(100)-oriented Ta2Ge surface in Pnma, orthorhombic, film thickness 13.6 Å
functional: r2SCAN+SOC
work function φ: 3.58 eV

(110)-oriented MoWGe4 surface in P4/mmm, tetragonal, film thickness 4.7 Å
functional: DFT-PBEsol
density of states within about 0.2 eV of the Fermi energy: 0.717 states/eV per atom

(11-20)-oriented ZnCs4As2 surface in R-3m, rhombohedral, film thickness 15.4 Å
functional: vdW-DF3-opt1
E_vac − E_VBM: 2.55 eV

CsRbK2OI2 in I4mm, neutral Cs-on-Rb antisite, 35-atom cell
functional: DD-PBE0
calculated largest E_g near the Fermi energy: 4.039 eV
calculated ε(lowest unoccupied) − ε(highest occupied): 4.039 eV

(10-10)-oriented Hf3Sc2N4 surface in P-3m1, trigonal, film thickness 11.0 Å
functional: DFT-r2SCAN
work function φ: 3.75 eV

Lu2O3 in R-3c, (0001) surface, 4.9 Å film
functional: DFT-HSE06
mean nearest-neighbour distance: 2.060 angstrom
distance between the top and bottom atomic planes of the slab: 3.683 angstrom
min. internuclear distance: 2.020 angstrom

Al2GaSb3 in P2, monoclinic
functional: DFT-r2SCAN
a-axis length: 6.168 angstrom
unit-cell edge length b: 6.170 angstrom
c-axis length: 9.730 angstrom

VTiGe in P4/nmm, tetragonal
functional: DFT-PBEsol
volume per atom: 14.6 Å³ per atom

(001)-oriented TaTiB3 surface in Cmcm, orthorhombic, film thickness 6.1 Å
functional: PBEsol+DMFT
largest screened d-shell local moment in the paramagnetic phase: 0.075 μB
largest instantaneous d-shell magnetic moment: 1.543 μB
m*/m_band: 1.038

(100)-oriented SnCd2GeAs4 surface in I-42m, tetragonal, film thickness 11.8 Å
functional: DFT-PBEsol
E_vac − E_VBM: 4.98 eV

SnSSe in P2/m, sheet, 1 layer
functional: DFT-r2SCAN
E_vac − E_VBM: 6.49 eV

Ge6SnSe8, neutral Se vacancy (next to 2 Ge and 1 Sn) in a sheet, 30-atom cell
functional: DFT-PBEsol
E_vac − E_VBM: 5.28 eV